| compound | symmetry | case | method | remark | result |
|---|---|---|---|---|---|
| WRhPt (110) | Imm2 | 8.9 Å film | HSE12s | doubtful: it includes the strain energy of another functional's geometry | surface energy per unit area 2.60 J m⁻² |
| RbBeCl3 | Cmc21 | neutral H_i, 30-atom cell | DFT-PBEsol | - | net spin magnetisation per cell 1 Bohr magnetons; maximum local spin moment 0.220 Bohr magnetons |
| Co2Cu3 | C2/m | - | SevenNet-0 (machine-learned potential) | - | average volume per atom 11.3 Å³ per atom |
| MnZn2O3 | Cc | Se substituting for O (site 1 of 3), 1 in 18 | HLE16 | - | net spin magnetisation per cell 0.000 Bohr magnetons; maximum local spin moment 4.604 Bohr magnetons |
| Rb2MgClBr3 (100) | Immm | 5.0 Å film | HSE12+SOC | - | calculated bandgap 5.20 eV |
| BaCa4Pd5 | P4/mmm | Pt_Pd (13-fold site), 1 in 20 | DFT-r2SCAN | - | substitution energy E_sub -0.59 eV |
| Zn3GaO4 | I-42m | neutral H_i, 32-atom cell | DFT-r2SCAN | - | greatest distance moved by any host atom 0.158 angstrom |
| Ni6GeTe2 (100) | I4mm | 3.7 Å film | optPBE-vdW | doubtful: it includes the strain energy of another functional's geometry | surface energy per unit area 1.15 J m⁻² |
| La5Cu2Bi | I4/mcm | Ba_La (12-fold site), 1 in 20 | BEEF-vdW | doubtful: the cells may differ in a second way, such as a distortion that only some of them made, so their differences needn't come from the stated change | density of states within about 0.4 eV of the Fermi energy 1.245 states/eV per atom |
| TaPt2SSe5 | Cm | neutral V_Se (site 1 of 5), 36-atom cell, from the pure elements | r²SCAN+rVV10 | doubtful: a reported test of magnetic order or of stability may not show what is said of it | E_form 0.37 eV |
| CaIr2GaSi (100) | P4/nmm | 4.1 Å film | DFT-HSE06 | - | calculated bandgap 0.00 eV |
| Sc2AgGa | Fm-3m | neutral V_Sc, 32-atom cell | DFT-r2SCAN | - | density of states within about 0.4 eV of the Fermi energy 0.675 states/eV per atom |
| Sc2Rh5AlB2 | P4/mbm | C_B, 1 in 8 | PET-OMat-S (machine-learned potential) | - | substitution energy E_sub 2.02 eV |
| RbBrCl2 | R-3m | neutral Br-on-Cl antisite, 48-atom cell, from the pure elements | mBEEF | doubtful: it includes the strain energy of another functional's geometry | E_form 0.34 eV |
| Mg2CoH5 | P4/nmm | Fe substituting for Co, 1 in 8 | SCAN | - | net spin magnetisation per cell 1 Bohr magnetons; maximum local spin moment 0.575 Bohr magnetons |
| InGa3Se4 | - | Al_Ga (site 3 of 3) in a sheet, 1 in 12 | DFT-HSE06 | doubtful | ionization energy 6.38 eV |